DFT results

CH3CH(CH3)NH adsorbed on the Al/Ni termination of NiAl(110) was studied in rev-vdW-DF2 (remark: this method missed its lab check), where its E_f [CH4(g)/NH3(g)/H2(g) reference] equals 1.38 eV.
Within r2SCAN+rVV10//rev-vdW-DF2, CH2CHCHCH2O adsorbed on Ir(211) (remark: the same calculation in rev-vdW-DF2 missed its lab check) is found to have an E_f [CH4(g)/H2O(g)/H2(g) reference] of 2.18 eV.
SiHF adsorbed at the Ni-terminated (100) face of δ-Ni2Si, with axes b < a < c was studied in r2SCAN+rVV10//rev-vdW-DF2 (remark: the same calculation in rev-vdW-DF2 missed its lab check), where its E_f [HF(g)/SiH4(g)/H2(g) reference] equals -2.67 eV.
Within DFT-r2SCAN, an interstitial O2 molecule in amorphous In-Ga oxide (In:Ga = 3:1) (at a site beside a void where it rests at charge 0 as a triplet O2 molecule, with O bonded to no metal, and O bonded to no metal, Fermi level at the conduction band minimum, against O2 gas) (remark: a learned potential made the glass; not checked against measurements, and a related check on crystals missed; without dispersion; one site in one model) is found to have an E_f (q = 0) of 0.90 eV, an E_f (q = -1) of 0.75 eV and an E_f (q = -2) of 0.73 eV.
Within optB86b-vdW on r2SCAN geometries, a neutral P vacancy defect (VP) in molybdenum phosphide in #187 (rich conditions defined by equilibrium with the elemental solids or by vacancy formation energies falling to zero, other intermetallic or compound phases disregarded) (remark: not checked against measurements) is found to have a formation energy under Mo-rich conditions of 1.76 eV and a formation energy under P-rich conditions of 3.13 eV.
Within optB88-vdW//rev-vdW-DF2, OH adsorbed on the N/Ti termination of TiN(100) (remark: the same calculation in rev-vdW-DF2 missed its lab check) is found to have a ΔEf [H2O(g)/H2(g) reference] of -1.06 eV.
adsorbed CH3CHCHC on Co(0001) was studied in RPBE//rev-vdW-DF2 (remark: the same calculation in rev-vdW-DF2 missed its lab check), where its ΔEf [CH4(g)/H2(g) reference] equals 5.13 eV.
adsorbed CHCH2OH on Ru(0001) was studied in RPBE//rev-vdW-DF2 (remark: the same calculation in rev-vdW-DF2 missed its lab check), where its E_f [CH4(g)/H2O(g)/H2(g) reference] equals 2.79 eV.